| compound | case | method | remark | result |
|---|---|---|---|---|
| OH-terminated amorphous SiO2 (4.1 OH nm⁻²) | etch step (*O)2Si(OH)2 + H2O(g) + H2O(g) → (*O)Si(OH)3 + *OH + H2O(g) (H2O breaking the Si-O back bond, with a second H2O as the proton's relay; once the site has reacted with 1 H2O), four-coordinate Si site, Si-O = 1.61/1.63/1.63/1.63 Å in the initial state, 1.63 Å bond dissociates, 1.45 nm² periodic cell | transition-state theory on RPBE//r²SCAN+rVV10 | r2SCAN+rVV10 missed its lab check on barriers; a barrierless path may exist; one patch of a glass that a learned potential made; one site of one small amorphous model; the surface is metastable, as it has a lower form | log10 of the rate constant in s⁻¹ for reaction from the adsorbed state at 25 °C -16.3; log10 of the rate constant in s⁻¹ for reaction from the adsorbed state at 250 °C -4.0; log10 of the rate constant in s⁻¹ for reaction from the adsorbed state at 600 °C 2.5 |
| (111)-oriented silicon in which every top surface atom carries one H atom | etch step (*Si)3SiH + I(g) → (*Si)3Si• + HI(g) (I• taking H), simulation box with 1.15 nm² in-plane area | transition-state theory on HSE06-D3(BJ)//r²SCAN+rVV10 with a CCSD(T) cluster correction | this method missed its lab check on barriers; semilocal DFT tends to lower or remove radicals' barriers; the products lie above the transition state; the saddle may be that of another motion | log10 of the rate constant in s⁻¹ for reaction from the adsorbed state at 25 °C 9.4; log10 of the rate constant in s⁻¹ for reaction from the adsorbed state at 250 °C 11.5 |
| otherwise clean Si(111)-(2×2) with adatoms | reaction Cl* + H* → HCl(g) (recombinative desorption) at an adatom and the nearest rest atom (Si-Cl and Ge-H), slab model with a 1.54 nm² lateral cell | transition-state theory on RPBE//r²SCAN+rVV10 | r2SCAN+rVV10 missed its lab check on barriers; the products lie above the transition state | log10 of the rate coefficient for crossing the barrier, in s⁻¹, at 400 °C 0.5; log10 of the rate coefficient for crossing the barrier, in s⁻¹, at 600 °C 3.5; log10 of the rate coefficient for crossing the barrier, in s⁻¹, at 800 °C 5.4; log10 of the rate coefficient for crossing the barrier, in s⁻¹, at 1000 °C 6.7 |